HSE06@PBE predicts that monoclinic Ag3SnP7 in P2_1/m, monoclinic has a calculated minimum direct band gap of 1.294 eV.
Experimentally, La2O3 (C-form, Ia-3) has an optical gap of 5.6 eV (film, onset of strong absorption, UV absorption edge). PBE0@PBE predicts that hexagonal La2O3 in P-3m1 (-3% biaxial strain in the (0001) plane) (remark: doubtful: the step to a band edge, which was taken from another method's bands, may not hold here) has a calculated minimum direct band gap of 6.562 eV.